DFT results

MACE-MPA-0 (machine-learned potential) predicts that hexagonal Zr6VGa2 (P-62m, no. 189) has an elastic constant C44 of 53.60 GPa, a VRH Poisson's ratio of 0.334, a v_L (polycrystal) of 4.475 km/s, an isotropic aggregate V_S of 2.233 km/s and an elastic Debye temperature θ_D of 273.5 K. PET-MAD-S 1.6 (machine-learned potential) predicts that trigonal InGa4AlAs6 (P3, no. 143) has an elastic constant C44 of 30.27 GPa, a maximum zone-centre phonon frequency ω_max of the modelled cell of 350.5 cm-1, a VRH Poisson's ratio of 0.254, a H_V (empirical estimate) of 5.619 GPa, a v_L (polycrystal) of 4.716 km/s and an isotropic aggregate V_S of 2.708 km/s.